DFT results

Within r2SCAN, CuAgHgSnSe2Te2 in C2 is found to have a density of states within about 0.4 eV of the Fermi level of 0.158 states/eV per atom, a highest zone-centre vibration of the computed cell of 204.2 cm⁻¹ and an energy of mixing from Ag2HgSnSe2Te2 and Cu2HgSnSe2Te2 in the Fmm2 structure of -2.827 meV/atom.
Within r2SCAN, MgHf2 in C2/m, No. 12 is found to have a density of states within about 0.4 eV of the Fermi level of 0.583 states/eV per atom and a highest zone-centre vibration of the computed cell of 246.6 cm⁻¹.
Within r2SCAN+SOC, WSi5C6 in P3m1, No. 156 is found to have a density of states within about 0.4 eV of the Fermi level of 0.160 states/eV per atom.
Within LDA, Nb6C2ON3 in Cm is found to have a density of states within about 0.4 eV of the Fermi level of 0.160 states/eV per atom.
PtCu3 in Pm-3m was studied in BLYP, where its density of states within about 0.4 eV of the Fermi level equals 0.431 states/eV per atom.
Within HSE06, InAlBSb3 in Cm, No. 8 is found to have a density of states within about 0.4 eV of the Fermi level of 0.052 states/eV per atom.
Y2LuCd3 in P-3m1, No. 164 was studied in WC, where its density of states within about 0.4 eV of the Fermi level equals 0.875 states/eV per atom.
WTiSe3Te in P3m1, No. 156 ((0001) plane strained biaxially by -3%) was studied in optB88-vdW, where its density of states within about 0.4 eV of the Fermi level equals 0.457 states/eV per atom.
Within r2SCAN+SOC, HfNb3Ti2N6 in P3m1 (on the lattice of HfNb3V2N6) is found to have a density of states within about 0.4 eV of the Fermi level of 0.326 states/eV per atom.
Within HISS+SOC, HfZrCo2Cd in C2, No. 5 is found to have a density of states within about 0.4 eV of the Fermi level of 0.423 states/eV per atom.
InGa2 in I41/amd was studied in HISS, where its density of states within about 0.4 eV of the Fermi level equals 0.377 states/eV per atom.
YZnPtGe2 in F222, No. 22 was studied in HSE03, where its density of states within about 0.4 eV of the Fermi level equals 0.179 states/eV per atom.
Within LDA, YbAgRuSi2 in F222, No. 22 is found to have a density of states within about 0.4 eV of the Fermi level of 1.980 states/eV per atom.
Within PBEsol, W2SiC in Imm2 is found to have a density of states within about 0.4 eV of the Fermi level of 0.308 states/eV per atom, a highest zone-centre vibration of the computed cell of 616.1 cm⁻¹ and an energy of mixing from WC and WSi in the P-6m2 structure of 400.2 meV/atom.
Cu10InSn in C2/m, No. 12 ((010) plane strained biaxially by -1.6%) was studied in HSE12s, where its density of states within about 0.4 eV of the Fermi level equals 0.209 states/eV per atom.
Within r2SCAN, Pt9Al2Sn in P-3m1, No. 164 is found to have a density of states within about 0.4 eV of the Fermi level of 0.516 states/eV per atom, a shear modulus (Hill average) of 91.71 GPa, a Young's modulus (Hill average) of 244.0 GPa, an elastic constant C11 of 369.1 GPa, an elastic constant C12 of 179.4 GPa and an elastic constant C13 of 171.1 GPa.
Within HISS, CuSn in P2/m, No. 10 is found to have a density of states within about 0.4 eV of the Fermi level of 0.296 states/eV per atom.
NbSn2PtS8 in P2/m was studied in rVV10, where its density of states within about 0.4 eV of the Fermi level equals 0.313 states/eV per atom, its shear modulus (Hill average) equals 20.45 GPa, its Young's modulus (Hill average) equals 52.26 GPa and its Poisson's ratio (Hill average) equals 0.278.
Mg2GaGe in C2, No. 5 was studied in LDA, where its density of states within about 0.4 eV of the Fermi level equals 0.218 states/eV per atom.
Within TASK, Sr4Ag3AuBi4 in Cm, No. 8 is found to have a density of states within about 0.4 eV of the Fermi level of 0.031 states/eV per atom.
Within r2SCAN, Zr4NbV3W4 in P2/m is found to have a density of states within about 0.4 eV of the Fermi level of 1.138 states/eV per atom, a highest zone-centre vibration of the computed cell of 305.2 cm⁻¹ and an energy of mixing from ZrNbW and ZrVW in the Imma structure of 2.052 meV/atom.
HfNbN2 in P-6m2 (1 + 1 superlattice) was studied in r2SCAN, where its density of states within about 0.4 eV of the Fermi level equals 0.346 states/eV per atom, its Drude plasma energy (mean over directions) equals 4.274 eV, its Drude plasma energy (in the basal plane) equals 3.575 eV, its Drude plasma energy (along c) equals 5.407 eV, its resistivity times mean free path, ρλ (mean over directions) equals 13.60 10⁻¹⁶ Ω m² and its resistivity times mean free path, ρλ (in the basal plane) equals 18.91 10⁻¹⁶ Ω m².
Zr8Pt2AgAu in I4/mmm, No. 139 ((100) plane strained biaxially by -2.4%) was studied in r2SCAN+SOC, where its density of states within about 0.4 eV of the Fermi level equals 0.602 states/eV per atom.
Within r2SCAN, LaScNi2Ga2 in C2/m is found to have a density of states within about 0.4 eV of the Fermi level of 0.762 states/eV per atom.
Within rVV10, Hf3ZrSe5Te3 in P3m1, No. 156 (with the lattice vectors of Hf3TiSe5Te3) is found to have a density of states within about 0.4 eV of the Fermi level of 0.260 states/eV per atom.
Hf3Ta5V4 in I4mm was studied in r2SCAN, where its density of states within about 0.4 eV of the Fermi level equals 1.233 states/eV per atom, its highest zone-centre vibration of the computed cell equals 264.2 cm⁻¹ and its energy of mixing from Ta2V and Hf2V in the P4/nmm structure equals 43.29 meV/atom.
Hf2SnTe3H6 in Cm, No. 8 was studied in vdW-DF-C09, where its density of states within about 0.4 eV of the Fermi level equals 0.338 states/eV per atom.
Mn3SnAs in P-4m2 was studied in r2SCAN, where its density of states within about 0.4 eV of the Fermi level equals 0.439 states/eV per atom, its highest zone-centre vibration of the computed cell equals 294.4 cm⁻¹ and its largest spin moment on one atom equals 4.246 μB.
Zr3Pd5AuAl3 in Imm2, No. 44 was studied in r2SCAN, where its density of states within about 0.4 eV of the Fermi level equals 0.522 states/eV per atom and its highest zone-centre vibration of the computed cell equals 275.9 cm⁻¹.
BaSrZn2In2 in Cm, No. 8 was studied in r2SCAN, where its density of states within about 0.4 eV of the Fermi level equals 0.547 states/eV per atom, its highest zone-centre vibration of the computed cell equals 146.3 cm⁻¹ and its energy of mixing from BaZnIn and SrZnIn in the C2/m structure equals 7.948 meV/atom.
Mn3W3Si2 in R32, No. 155 was studied in AM05, where its density of states within about 0.4 eV of the Fermi level equals 0.838 states/eV per atom and its energy of mixing from Mn3Si and W3Si in the Pm-3n structure equals 7.756 meV/atom.
Ta2MoCN2 in Ama2, No. 40 was studied in r2SCAN, where its density of states within about 0.4 eV of the Fermi level equals 0.197 states/eV per atom.